Ag2 Ge1 Mg1 O4 (space group Pc, No. 7) by r2SCAN meta-GGA → shear modulus G 19 GPa, Young's modulus 53 GPa
Gd1 Li1 S2 (space group R-3m, No. 166) by HSE06 hybrid DFT (remark: with a line 79% as strong at 212 cm⁻¹) → HSE06 Raman shift of the most intense line 278 1/cm